DFT results

A sheet of rhombohedral Y2CI2 (space group R-3m, No. 166) (1 layer) was studied in LDA (remark: doubtful: it includes the strain energy of another functional's geometry), where its formation energy equals -1.31 eV per atom.
cubic Cr4AgZnTe8 (space group F-43m, No. 216) was studied in PBEsol, where its formation energy equals -0.16 eV per atom.
orthorhombic Nb5Co4Ru2Pt (space group Imm2, No. 44) was studied in SevenNet-0 (machine-learned potential), where its formation energy equals -0.16 eV per atom.
Within r2SCAN, La3GaC (space group C2/m) is found to have a formation energy of -0.40 eV per atom.
In6TeS3Se2 (space group Cm) was studied in r2SCAN+D3(BJ), where its formation energy equals -0.66 eV per atom.
Within PBEsol, tetragonal MgHgZn2Se4 (space group I-42m, No. 121) is found to have a formation energy of -0.67 eV per atom.
Within HSE06, orthorhombic Al4Co4Ni4CuAg3 (space group Immm, No. 71) (remark: doubtful: it relaxed to a cell whose proportions differ from the given one's by over 8%) is found to have a formation energy of -0.16 eV per atom.
Within MACE-MPA-0 (machine-learned potential), tetragonal RbNa2ReO4 (space group I-4, No. 82) is found to have a formation energy of -1.72 eV per atom.
orthorhombic MgCdS2 (space group Pna2_1, No. 33) was studied in TPSS (remark: doubtful: it includes the strain energy of another functional's geometry), where its formation energy equals -1.06 eV per atom.
tetragonal Zr2N2O (space group I4/mmm, No. 139) was studied in SevenNet-l3i5 (machine-learned potential), where its formation energy equals -2.06 eV per atom.
Within r2SCAN+D3(BJ), rhombohedral Sc2CF2 (space group R-3m, No. 166) is found to have a formation energy of -2.73 eV per atom.
Within MACE-MPA-0 (machine-learned potential), Mo4AsP3 (space group Pm) is found to have a formation energy of -0.53 eV per atom.
Within r2SCAN+SOC, tetragonal Mg2Sc2Pd5Pt7 (space group I-42m, No. 121) (remark: doubtful: it includes the strain energy of another functional's geometry) is found to have a formation energy of -0.78 eV per atom.
Within r2SCAN+SOC, hexagonal TaW2MoP4 (space group P-6m2, No. 187) (remark: doubtful: it includes the strain energy of another functional's geometry) is found to have a formation energy of -0.62 eV per atom.
Sc6ZnBi2 (space group P-62m) was studied in r2SCAN+D3(BJ)-ATM+SOC (remark: doubtful: it includes the strain energy of another functional's geometry), where its formation energy equals -0.51 eV per atom.
hexagonal Sc3RhCu2Al3 (space group P-62m, No. 189) was studied in r2SCAN, where its formation energy equals -0.63 eV per atom.
Within PBEsol, orthorhombic BiSb2Au3F18 (space group Immm, No. 71) is found to have a formation energy of -1.73 eV per atom.
Within LAK, orthorhombic Zr3Pt4Si4 (space group Immm, No. 71) (remark: doubtful: it includes the strain energy of another functional's geometry) is found to have a formation energy of -1.05 eV per atom.
Within r2SCAN, Sr6Ga5N (space group R-3c) is found to have a formation energy of -0.59 eV per atom.
A sheet of monoclinic Mo2S3Te (space group P2/m, No. 10) (1 layer) was studied in SCAN+rVV10 (remark: doubtful: it includes the strain energy of another functional's geometry), where its formation energy equals -0.74 eV per atom.
Within r2SCAN, tetragonal Co3Ni (space group I4/mmm, No. 139) is found to have a formation energy of -0.03 eV per atom.
ScVSb (space group Pnma) was studied in MACE-MPA-0 (machine-learned potential), where its formation energy equals -0.49 eV per atom.
Within PET-MAD-S 1.6 (machine-learned potential), BaIn (space group Cmcm) is found to have a formation energy of -0.61 eV per atom.
Within r2SCAN, Ti3TaCo8 (space group P-4m2) (remark: doubtful: it includes the strain energy of another functional's geometry) is found to have a formation energy of -0.18 eV per atom.
monoclinic PtAgO2 (space group C2/m, No. 12) was studied in MACE-MPA-0 (machine-learned potential), where its formation energy equals -0.43 eV per atom.
orthorhombic LaAuGaAl2 (space group Imm2, No. 44) was studied in SCAN+rVV10 (remark: doubtful: it includes the strain energy of another functional's geometry), where its formation energy equals -0.83 eV per atom.
Within rVV10, a sheet of tetragonal Ta5Te2 (space group I4/mmm, No. 139) (1 layer) is found to have a formation energy of -0.06 eV per atom.
Within PBEsol, B3AlNP3 (space group Amm2) is found to have a formation energy of -0.46 eV per atom.
Within PBEsol, tetragonal TaRuAu (space group I4mm, No. 107) is found to have a formation energy of -0.18 eV per atom.
CuAg6Pd5Sn4 (space group Fmm2) was studied in BLYP (remark: doubtful: it includes the strain energy of another functional's geometry), where its formation energy equals 0.01 eV per atom.
Within BEEF-vdW, orthorhombic Pd4Au3 (space group Immm, No. 71) (remark: doubtful: it includes the strain energy of another functional's geometry) is found to have a formation energy of -0.05 eV per atom.
monoclinic RuBiO4 (space group P2_1/c, No. 14) was studied in r2SCAN, where its formation energy equals -1.14 eV per atom.